Simulation summary

* reaction Ru(dmpd)2* → Ru(dmpd)* + dmpd* on Ru(10-11), dmpd: 2,4-dimethylpentadienyl: optB88-vdW//rev-vdW-DF2 (remark: the same calculation in rev-vdW-DF2 missed its lab check; the path may rise further; only an estimate, as no saddle converged) barrier height from the adsorbed reactant to the transition state 0.61 eV, apparent activation energy relative to the gas-phase reactant -0.62 eV
* the reaction cyclo[C(CH2CH3)CH2CH2CH2CH]* → cyclo[C(CH2CH3)CH2CH2CHCH]* + H* on Si-terminated NiSi2(111): r2SCAN+rVV10//rev-vdW-DF2 (remark: the same calculation in rev-vdW-DF2 missed its lab check) barrier height from the adsorbed reactant to the transition state 0.98 eV, apparent activation energy relative to the gas-phase reactant -0.27 eV
* CHCCH(a) → CHC(a) + CH(a) at the Si-terminated CoSi2(111) surface: optB88-vdW//rev-vdW-DF2 (remark: the same calculation in rev-vdW-DF2 missed its lab check) barrier height from the adsorbed reactant to the transition state 1.32 eV
* the reaction CoCl* → Co* + Cl* on Co/Si-terminated CoSi(100) precovered with 15.4 Si per nm², 1.17 nm² cell: r2SCAN+rVV10//rev-vdW-DF2 (remark: the same calculation in rev-vdW-DF2 missed its lab check on clean surfaces' barriers; the surface itself rearranges; the layer rearranges into a higher form than its reference, and a lower one may exist; the slab's lower magnetic state isn't used) barrier height from the adsorbed reactant to the transition state 0.02 eV, reverse barrier referenced to the products adsorbed separately 1.30 eV
* elementary step PH2* → PH* + H* on Si-terminated MoSi2(10-11) (hexagonal phase): RPBE//rev-vdW-DF2 (remark: the surface itself rearranges; the saddle is mainly another motion than the bond's breaking) barrier height from the adsorbed reactant to the transition state 0.73 eV
* the reaction Al(CH2CHCH2)* → Al* + CH2CHCH2* on Al/Ir-terminated IrAl(110): r2SCAN+rVV10//rev-vdW-DF2 (remark: the same calculation in rev-vdW-DF2 missed its lab check) barrier height from the adsorbed reactant to the transition state 0.74 eV
* *MoOCl4 → *MoCl4 + *O on Mo(110) predosed with hydrogen to 5.3 atoms nm⁻², 1.12 nm² surface supercell: rev-vdW-DF2 (remark: this method missed its lab check on clean surfaces' barriers; an adsorbed state may be short-lived; it may split as it lands; the saddle has no imaginary mode on a rigid slab; the top lies below the separated reactants or products) barrier height from the adsorbed reactant to the transition state -0.01 eV
* the reaction Si(CH3)(CHCH2)* → SiCH3* + CH2CH* on Cu(111): r2SCAN+rVV10//rev-vdW-DF2 (remark: the same calculation in rev-vdW-DF2 missed its lab check; the saddle has no imaginary mode on a rigid slab) barrier height from the adsorbed reactant to the transition state 0.57 eV
* surface reaction CH3OH_ads → CH2OH_ads + H_ads on Al3Sc(111), Al/Sc termination: RPBE//rev-vdW-DF2 barrier height from the adsorbed reactant to the transition state 1.65 eV, apparent activation energy relative to the gas-phase reactant 1.24 eV
* reaction Ti(NH2)CpCl* → TiCp(NH)Cl* + H* on N/Ti-terminated TiN(100): rev-vdW-DF2 (remark: this method missed its lab check) barrier height from the adsorbed reactant to the transition state 1.02 eV
* ligand detachment step from RhO(hfac)* to RhO* + hfac* at the Rh(111) surface, hfac: hexafluoroacetylacetonate: optB88-vdW//rev-vdW-DF2 (remark: the same calculation in rev-vdW-DF2 missed its lab check) barrier height from the adsorbed reactant to the transition state 0.77 eV
* elementary step Al(CH3)3F* → Al(CH3)3* + F* on the Al-terminated (110) surface of γ-TiAl: RPBE//rev-vdW-DF2 (remark: the surface itself rearranges; DFT didn't follow the whole path; further bonds break past the saddle) barrier height from the adsorbed reactant to the transition state 1.17 eV